Simulation summary

## trigonal Cs3Sb2Cl9 (P-3m1, no. 164)
r²SCAN+rVV10 results
magnetic moment: 0.00 Bohr magnetons per atom